Simulation summary

With DFT (r2SCAN), we obtain for Mg3CdZn3O7 (R3m) (+2.4% biaxial strain in the (0001) plane) a calculated band gap of 1.09 eV.

Calculations on ZrCuAl (Imma) with LAK (remark: doubtful: it includes the strain energy of another functional's geometry) yield a formation energy from the elements of -0.40 eV atom⁻¹.

Calculations on AgPtB (P-3m1) (-1% axial strain in the [11-20] direction) with HSE12s (remark: doubtful: the cells may differ in a second way, such as a distortion that only some of them made, so their differences needn't come from the stated change) yield a density of electronic states g(E) within roughly 0.4 eV on either side of the Fermi level of 0.317 states/eV per atom.

Calculations on ordered Mg0.25Cd0.5Zn0.25Te (P-42m) with DFT (r2SCAN) yield an incompressibility of 42 GPa.